Calculated properties

At the B3LYP-D4/C-PCM with no outer waters level, the aqueous [Cr(C$_4$H$_4$O$_6$)(H$_2$O)$_4$]⁺ ion (octahedral, quartet, ligand bound by 1 alcohol O and 1 carboxyl O, protonated at alcohol O and carboxyl O; ligand, in any protonation state: L-tartrate) shows a bond length from Cr to the ligand's alcohol O of 1.871 Å, a Cr–O_carboxyl bond distance of 1.938 angstrom, a shortest chromium–water bond length of 2.016 angstrom and a longest Cr–OH2 bond length of 2.073 angstrom.